{"formula": "V2Fe(11-20) surface", "sg": "P-3m1", "case": "8.1 Å slab", "xc": "GGA-PBEsol", "surface energy γ [J/m²]": 3.1}
{"formula": "Mg3V2O8(0001) surface", "sg": "R-3m", "case": "9.1 Å slab", "xc": "HSE", "surface energy γ [J/m²]": 1.6}
{"formula": "CdHg4Se2Te3(100) surface", "sg": "I-4m2", "case": "9.0 Å slab", "xc": "MACE-MPA-0 (machine-learned potential)", "surface energy γ [J/m²]": 0.1}
{"formula": "Ga4BAs4Sb(11-20) surface", "sg": "R3m", "case": "5.9 Å slab", "xc": "GGA-PBEsol", "surface energy γ [J/m²]": 0.5}
{"formula": "V11Fe(001) surface", "sg": "Immm", "case": "12.4 Å slab", "xc": "GGA-PBEsol", "surface energy γ [J/m²]": 2.9}
{"formula": "Ta3Mo", "sg": "P4/nmm", "case": "(101) surface, 9.4 Å film", "xc": "GGA-PBEsol", "surface energy γ [J/m²]": 3.1}
{"formula": "Hf4SbAs2P(11-20) surface", "sg": "P-6m2", "case": "7.5 Å slab", "xc": "MACE-MPA-0 (machine-learned potential)", "surface energy γ [J/m²]": 1.2}
{"formula": "KIrF6(11-20) surface", "sg": "R-3m", "case": "11.4 Å slab", "xc": "HSE", "surface energy γ [J/m²]": 0.1}
{"formula": "IrPtSn4(101) surface", "sg": "P4/mmm", "case": "7.4 Å slab", "xc": "r²SCAN+rVV10", "surface energy γ [J/m²]": 0.9}
{"formula": "Pd8InAl2", "sg": "C2/m", "case": "(100) surface, 12.9 Å film", "xc": "HSE", "remark": "doubtful: it includes the strain energy of another functional's geometry", "surface energy γ [J/m²]": 1.6}
{"formula": "La4YGa5(110) surface", "sg": "P4/mmm", "case": "7.8 Å slab", "xc": "r²SCAN+SOC", "surface energy γ [J/m²]": 1.0}
{"formula": "Zr4PtCu", "sg": "I422", "case": "(100) surface, 13.3 Å film", "xc": "PET-MAD-S 1.6 (machine-learned potential)", "surface energy γ [J/m²]": 1.9}